LDA predicts that GeSi4C5 (I-4) (-1% uniaxial strain along [110]) has an electron effective mass of 0.29 mₑ.
PW91 gives Sn9Ge3O16 (C222) (on the lattice of Sn9Pb3O16) an electron effective mass of 0.34 mₑ.
LDA gives CaVAsO6 (Cm) (-0.5% biaxial strain in the (001) plane) (remark: doubtful) an electron effective mass of 4.27 mₑ.
PBE gives TaNb2PO10 (P4mm) an electron effective mass of 0.37 mₑ.
PBE predicts that In4Al3GaS12 (R3) has an electron effective mass of 0.12 mₑ.
LDA+U gives Hf3ZrO8 (P1) (on the lattice of ZrTi3O8) an electron effective mass of 1.31 mₑ.
r2SCAN predicts that BaSrZr2O6 (P4/mmm) has an electron effective mass of 0.51 mₑ.
PBEsol gives In2GaAl3N6 (Cm) an electron effective mass of 0.20 mₑ.